* rhombohedral Zn3InGaO6 (zinc indium gallium oxide) (space group R3m), (11-20) slab: r²SCAN surface formation energy 1.20 J m⁻²
* orthorhombic AgTaWO6 (silver tantalum tungsten oxide) (space group Ima2), (011) slab: r2SCAN+rVV10 surface formation energy 0.75 J m⁻²
* rhombohedral Sc6ReO12 (scandium rhenium oxide) (space group R-3), (21-31) slab: r²SCAN surface formation energy 1.07 J m⁻²
* HoCoSi2 (space group Cmcm), (001) surface, no spin: r²SCAN surface formation energy 1.60 J m⁻²
* trigonal MgSb4Se7(10-12) surface (space group P-3m1): r²SCAN surface formation energy 0.28 J m⁻²
* orthorhombic TlIn2GaTe4 (thallium indium gallium telluride) (space group I222), (001) slab: r²SCAN surface formation energy 0.17 J m⁻²
* orthorhombic Sc2Pt4Al3 intermetallic (space group Cmce), (130) slab: r²SCAN surface formation energy 1.70 J m⁻²
* cubic Ta3Sn intermetallic (space group Pm-3n), (310) slab: r²SCAN surface formation energy 2.22 J m⁻²